amorphous SiO₂ surface model (OH coverage = 4.1 nm⁻²), band of the O-H stretch of hydrogen-bonded OH bonded to Si (the higher in wavenumber of 2 such; 2 modes per cell) at the reacting site after the step O-SiHCl2* + H2O → O-SiHCl(OH)* + HCl (earlier: SiHCl3 binds at O-H and loses Cl as HCl), slab model with a cell area of 1.5 nm² by PBEsol (remark: not checked against measurements; one small patch, and a learned potential made the glass; the product may have lower forms; rough, from few k-points) => absolute IR intensity A per cell (E ∥ surface, both directions summed) 2600 km/mol
Si0.5Ge0.5(100)-(2×1), with one H on each dimer atom, band of the Ge-H stretch of GeH bonded to three Si (mixed with the Ge-H stretch of GeH bonded to Ge and two Si; one mode per cell), 1.2 nm² cell by rev-vdW-DF2 (remark: not checked against measurements; one random arrangement of the alloy) => out-of-plane IR intensity per cell 53 km/mol
Si(001)-2×1 with adsorbed H on all spectator sites, band of the twist of SiH2 bonded to Ge and Si (mixed with the rock of SiH3 bonded to Si; wag of SiH2 bonded to Ge and Si; one mode per cell) at the reacting site after the step Si2H6(g) → Si2H5* + H* (at the two atoms of one dimer (bare Si and bare Ge)), slab model with a cell area of 2.4 nm² by rev-vdW-DF2 (remark: not checked against measurements; the product may have lower forms) => out-of-plane IR intensity per cell 4.9 km/mol
β-Si₃N₄(0001) (NH₂: 6.0 nm⁻², NH: 6.0 nm⁻²), band of the rock of NH2 bonded to Si (the lower in wavenumber of 2 such; 2 modes per cell) at the reacting site after the step N-H* + MoF6 → N-MoF5* + HF, slab model with a cell area of 1.5 nm² by rev-vdW-DF2 (remark: not checked against measurements; the product may have lower forms; less sure, as it couples to atoms that were held) => out-of-plane IR intensity per cell 0.5 km/mol
hydroxylated monoclinic HfO2(-111), with 2.3 terminal OH and 2.3 bridging OH per nm², band of the skeletal bend at Hf bonded to F and six O (mixed with the W-O stretch of O bonded to three Hf and W; the highest in wavenumber of 4 such; one mode per cell) at the reacting site after the step O-H* + WF6 → O-WF5* + HF, 1.3 nm² cell by rev-vdW-DF2 (remark: not checked against measurements; the product may have lower forms) => out-of-plane IR intensity per cell 130 km/mol
germanium (100)-(2×1) surface with one OH group and one hydrogen atom per dimer and the groups lined up on one side of the row, band of the O-H stretch of OH bonded to Ge (4 modes per cell), slab model with a cell area of 1.3 nm² by r2SCAN+rVV10 (remark: not checked against measurements; this method's intensities are noisy on Si and Ge, and weak ones by twofold or more) => out-of-plane IR intensity per cell 76 km/mol